PBE+D3(BJ) predicts that monoclinic MoNb$_3$S$_5$Se$_3$ (Cm) (remark: doubtful) has a density of states within about 0.4 eV of the Fermi level of 0.592 states/eV per atom.